Simulation summary

LiCuCl2 in R-3m, #166
functional: HSE06
computed lowest direct bandgap: 4.155 eV

SnGeSeTe in Pm, #6, under +3.6% shear between [100] and [010]
functional: HSE06@PBE
computed band gap: 0.82 eV

Li2In2SeS3 in C2, #5
functional: r²SCAN
ΔHf: -1.12 eV atom⁻¹

HfGeSiS6 in P2
functional: MACE-MPA-0 (machine-learned potential)
remark: without LO-TO splitting
highest-frequency Γ mode without LO–TO splitting: 506 cm-1